Calculated properties

## tetragonal LuScCu2O2Te2 in P4mm, #99, with the lattice vectors of LuScCu2O2Se2
PBEsol+U+D3(BJ)-ATM results
remark: without LO-TO splitting
highest-frequency Γ mode without LO–TO splitting: 581 cm^-1

## triclinic MgAgGaSe2S in P1, #1
DFT (PBEsol) results
remark: doubtful
harmonic mean of the directional hole effective masses: 0.884 m0